DFT (r2SCAN) run on near-interface Al_In plus H in an a-Al2O3/a-In3GaZn2O8 stack, 6.6 Å into the amorphous In3GaZn2O8 from interface 1 (remark: one site in one model; shallow levels aren't counted) finished: stable charge state across the a-In3GaZn2O8 band gap = 1 e